Simulation summary

Within scalar-relativistic r2SCAN, the N + Te system (two neutral atoms in free space) (putative electronic ground state) is found to have a gap from the lowest to the next electron configuration found with the atoms 0.4 Å apart of 0.57 eV, a gap from the lowest to the next electron configuration found with the atoms 0.6 Å apart of 0.65 eV, a gap from the lowest to the next electron configuration found with the atoms 0.7 Å apart of 0.56 eV, a gap from the lowest to the next electron configuration found with the atoms 0.8 Å apart of 0.36 eV and a gap from the lowest to the next electron configuration found with the atoms 1 Å apart of 0.28 eV.
Within harmonic transition-state theory on optB88-vdW//rev-vdW-DF2, the surface reaction Mo(NH3)I(ads) → MoI(ads) + NH3(ads) on Mo/N-terminated β-Mo2N(001) (remark: the same calculation in rev-vdW-DF2 missed its lab check on barriers; the program warned about an electronic state) is found to have a log10 of the reverse reaction rate per site in s⁻¹ at unit coverages and 300 °C of 6.6.
Within r²SCAN, Os_Si in zinc blende Si0.5Ge0.5 (atomically ordered alloy, global-minimum geometry for each charge state q) (remark: the same atoms are lower as another defect; not checked against measurements) is found to have a relaxation volume in charge state 0 of 0.3 Å^3, a strain derivative of the formation energy in charge state 0 under tensile biaxial strain in the (001) plane of -2 meV/% and a ∂E_form/∂ε for [110] uniaxial loading with free lateral relaxation, tensile strain positive, charge 0 of -1 meV/%.
Within r2SCAN-D4/SMD//B3LYP-D4 with no outer waters, the aqueous conversion of [ZrF(OH)3(H2O)2] (distorted octahedral, singlet) to [ZrF(OH)3(H2O)3] (pentagonal bipyramidal, singlet) (balanced by liquid water) (remark: not checked against measurements) is found to have a standard Gibbs energy change (ΔG°, 25 °C) of 27.2 kJ/mol.
Bis(cyclopentadienyl)ruthenium adsorbed on a full inhibitor layer of ethanol (bound by EtOH → C2H5O* + ½ H2; 4.7 per nm²) on clean Cu(111) (surface cell area 1.48 nm²) was studied in r2SCAN+rVV10 (remark: the inhibitors move aside, over an unknown barrier), where its shortest carbon–hydrogen distance, from the molecule to an inhibitor equals 2.58 Å, its Ru height of the precursor above the pristine layer's top heavy atom equals 2.5 Å and its net Bader charge of the adsorbed molecule equals 0.00 e.
An O atom (bonded to 2 In and 1 Ga at 1.84 to 2.15 Å) in underdense amorphous InGaZnO4 of density 5.53 g/cm³ (pristine, quenched model 6) was studied in LAK on r2SCAN geometries (remark: such values missed their lab check; a learned potential made the glass), where its ¹⁷O QCC (C_Q) equals 4.47 MHz.
Within transition-state theory on RPBE//r2SCAN+rVV10, the reaction C3H8(g) → CH(CH3)2* + H* (dissociative adsorption; CH(CH3)2 goes to the Ga atom and H to the N atom) at two bonded surface atoms (bare Ga and bare N) on adsorbate-free GaN(10-10) (1.32 nm² supercell) (remark: r2SCAN+rVV10 missed its lab check on barriers) is found to have a log10(rate/s⁻¹) per free site from the gas at 1 Torr, 700 °C of -5.6, a log10(rate/s⁻¹) per free site from the gas at 1 Torr, 900 °C of -4.2 and a log10(rate/s⁻¹) per free site from the gas at 1 Torr, 1100 °C of -3.2.
the aqueous oxidation of the Si-Si bond of Si(SiH3)(PH2)(OH)-SiH3 (a cluster model of silicon with phosphorus) by peracetic acid (3 additional explicit water molecules, 1 M etchant, stepwise oxidation) was studied in ωB97M-V/SMD//B3LYP-D4 (remark: this method missed its lab check), where its ΔG‡ component at 25 °C from the electronic energy in vacuum equals 23.4 kJ/mol, its contribution of implicit solvation to the free energy of activation at 25 °C equals -0.2 kJ/mol, its ΔZPE term of the free-energy barrier ΔG‡ at 25 °C equals 6.0 kJ/mol, its thermal contribution to the activation enthalpy (excluding zero-point energy) at 25 °C equals -2.8 kJ/mol and its entropic barrier −TΔS‡ at 25 °C equals 62.1 kJ/mol.
Within HISS, Rh on Si's site in β-Si3N4 in P63/m (net spin 3 μB at charge -2 and 2 μB at charge -3, in a metastable form at charge -3) (remark: one charge is never the lowest (negative U); such values missed their lab check) is found to have a vertical luminescence energy for conduction-band electron capture, initial defect charge -2 of 0.34 eV, a vertical photoionization energy for electron emission from charge state -3 of 1.82 eV, a vertical emission energy for radiative capture of a hole by the defect in charge state -3 of 4.81 eV and a vertical photoionisation energy for hole release from charge state -2 of 6.29 eV.
Within PBEsol on HSE06 geometries, Mg_Sn in rutile stannic oxide in P42/mnm (charge 0, spin 1, about C2v symmetry, nucleus: Sn with 6 O at 2.01 to 2.08 Å, 4.68 Å from the atom with the most spin, mean of 2 alike) (remark: not a gapped ground state in this method; the isotropic part lacks core polarization) is found to have a Fermi contact term of the ¹¹⁹Sn hyperfine interaction of 20.5 MHz and a ¹¹⁹Sn dipolar hyperfine coupling T (A∥ = a_iso + 2T) of 0.22 MHz.
Within B2GP-PLYP-D3(BJ)//ωB97X-D3(BJ), gaseous LaBr (name: lanthanum monobromide) (remark: a ground state's spin is unsure; not a one-electron transition, so may not be a spectrum's first strong band) is found to have an ionisation energy (vertical) of 5.70 eV.
An H atom (of a hydroxyl; nearest O at 0.976 and 1.90 Å; its O has In at 2.14 Å (which has 6 O), In at 2.17 Å (6 O)) at interstitial H (charge -1; as a hydroxyl; nearest metals In at 2.5 Å, In at 2.8 Å, In at 2.8 Å, In at 3.1 Å and In at 3.4 Å) in amorphous ternary oxide containing indium and zinc in a mole ratio of 2 to 1 was studied in LAK on r2SCAN geometries (remark: such values missed their lab check, which had only other elements; a learned potential made the glass; metals trap two of the electrons, and in HSE06 such forms are almost never as stable as charge +1; includes a lasting rearrangement of the glass), where its ²H C_Q equals 0.262 MHz and its EFG asymmetry parameter η equals 0.05.
Within harmonic transition-state theory on RPBE//rev-vdW-DF2, the reaction tmm* → CH2C(CH)CH2* + H* on Ru(0001) (tmm: trimethylenemethane) is found to have a log10(kf/s⁻¹) at 200 °C of 5.2, a log10(kf/s⁻¹) at 300 °C of 6.6, a log10(kf/s⁻¹) at 400 °C of 7.6 and a log10 of the reverse reaction rate per site in s⁻¹ at unit coverages and 300 °C of 8.0.
Within rev-vdW-DF2, the reaction Ni(CH2CHCH2)(Cp)* → Ni(CH2CCH2)(Cp)* + H* on Ni-terminated δ-Ni2Si(100) (axes b < a < c) (remark: the barrier may be too low, as DFT didn't follow the whole path; DFT didn't follow the whole path) is found to have a dTS(C-H), breaking bond of 1.76 Å, a transition-state imaginary-mode wavenumber with immobile slab atoms, sign dropped of 729 cm-1, a net atomic Bader charges summed over the adsorbate in the transition state of -0.72 e and a zero-point energy correction to the forward activation energy of -0.21 eV.
the gas-phase dissociative electron attachment e⁻ + TiCl4(SMe2) → TiCl3(SMe2)⁻ + Cl was studied in r2SCAN-D4//ωB97X-D3(BJ) (remark: not checked against measurements), where its reaction threshold energy from thermochemistry at 0 K equals 2.15 eV.
An O atom (bonded to 4 In; 2.69 Å from the defect) at an O vacancy (charge +2; the missing O was bonded to 4 In; nearest metals In at 2.2 Å, In at 2.4 Å, In at 2.4 Å, In at 2.7 Å and In at 4.0 Å) in amorphous In2O3 was studied in r²SCAN (remark: such values missed their lab check; a learned potential made the glass), where its ¹⁷O QCC (C_Q) equals 3.53 MHz and its EFG asymmetry parameter η equals 0.30.
Within PBE0-D3(BJ)//ωB97X-D3(BJ), the gas-phase dissociation pyrimidine → C4H3N2 (SMILES [c]1cncnc1) + H (remark: not checked against measurements) is found to have a bond strength (BDE, 0 K) of 4.73 eV.
A C atom (bonded to H and 2 C, and to Si of the surface) of intact adsorbed acetylacetone (enol) on bare CoSi2(111), ending in a Si-Co-Si trilayer (coverage 0.91 per nm²) was studied in PBEsol ΔSCF on r2SCAN+rVV10 geometries (remark: not checked against measurements), where its core-level C 1s binding-energy shift (relative to C bonded to H and 2 C in gaseous Hacac, after adding the adsorbate-free surface's work function) equals -0.48 eV.
Within HSE06 on r2SCAN geometries, an H atom (neighbours Ga at 1.68 Å (which has 4 O), Ga at 2.00 Å (4 O); nearest O at 2.48 and 2.52 Å) at an O vacancy holding one H (charge 0; as H on metal; the missing O was bonded to 3 Ga; nearest metals Ga at 1.8 Å, Ga at 2.0 Å, Ga at 2.6 Å, Ga at 2.7 Å and Ga at 3.0 Å) in amorphous-phase Ga2O3 (remark: a learned potential made the glass; it may ionize in a larger cell; this form is never the stable one in HSE06) is found to have an atomic s spin population ρs in the PAW sphere of 0.002 electrons.
C_O in tetragonal barium titanium oxide (substituting at Wyckoff site 2c with 2 Ti around it at a mean 1.99 Å, best-case growth environment for doping, C at 0 eV and O at -4.55 eV versus their elemental reservoirs) was studied in r2SCAN with HSE06 band edges (remark: the perfect host is probably unstable at 0 K; not checked against measurements), where its defect formation energy at the valence band maximum (q = -2) equals 8.27 eV.
Al(CH3)ClI adsorbed on Al3Sc(111) exposing both Al and Sc atoms was studied in RPBE//rev-vdW-DF2 (remark: the same calculation in rev-vdW-DF2 missed its lab check on binding energies; some starts fell apart, so it may be short-lived), where its harmonic ΔG_ads at 200 °C, 10 Pa equals 0.28 eV, its harmonic ΔG_ads at 300 °C, 10 Pa equals 0.55 eV and its harmonic ΔG_ads at 400 °C, 10 Pa equals 0.81 eV.
Cl on O's site (2.1 Å into the monoclinic HfO2(010) from the electrode's outer plane; nearest its centre are Cl at 0.0 Å, W at 2.6 Å and W at 2.6 Å) in a stack of W(110)/m-HfO2(010)/W(110) stack with 5.6 extra O atoms per nm² was studied in PBEsol on r2SCAN geometries (remark: atoms' shifts narrowly missed their lab check; one small model of the interface; includes a wider rearrangement of the stack; atoms move off their sites), where its initial-state shift in the 1s binding energy of one oxygen atom caused by the defect centered 3.0 Å away equals 0.30 eV, its initial-state O 1s core-electron binding energy shift (ΔCEBE) induced by the defect on one atom lying 3.1 Å from its centre, the 3rd of 3 classes at that radius from highest to lowest value equals -0.60 eV, its defect-induced initial-state O 1s binding-energy shift for one atom 3.1 Å from the defect center (2nd highest value among 3 site types at that distance) equals 0.12 eV, its defect-induced chemical shift of the oxygen 1s binding energy (initial state, one atom, highest value among 3 environments at 3.1 Å from the defect centre) equals 0.39 eV, its initial-state shift in the 4f binding energy of one tungsten atom caused by the defect centered 3.1 Å away equals -0.26 eV and its defect-induced initial-state O 1s binding-energy shift for one atom 3.2 Å from the defect center (lower-valued of 2 site types at that distance) equals -0.16 eV.
LuPtAs in P63/mmc (r2SCAN-optimized geometry) was studied in HSE06 + Boltzmann transport with a constant mean free path (remark: not checked against measurements), where its [ρ(B) − ρ(0)]/ρ(0) (orbital, B ⊥ J, mean of three axes, Bλ = 100 T nm) equals 0.48 %, its [ρ(B) − ρ(0)]/ρ(0) (orbital, B ⊥ J, mean of three axes, Bλ = 1000 T nm) equals 19 %, its longitudinal orbital MR (three-axis average, field × mean free path = 100 T nm) equals 0.17 % and its longitudinal orbital MR (three-axis average, field × mean free path = 1000 T nm) equals 5.0 %.
Within transition-state theory on r2SCAN+rVV10, the reaction Si-CH3 + CH3OH → Si-OCH3 + CH4 of one molecule with one Si-CH3 bond in methyl-terminated OSG (SiCOH) with Me/Si ≈ 0.67 (Si27C18O45H54 cell) (single typical site: bond length 1.83 Å, Si under attack with 3 O and 1 C neighbors, departing C with 3 H and 1 Si neighbors and angles to the bond of 109°, 111° and 112°) (remark: not checked against measurements; the glass is a bond-switching model; no tunnelling or back reaction) is found to have a base-10 logarithm of the ZPE-inclusive rate prefactor in s⁻¹ at 900 °C of 12.9.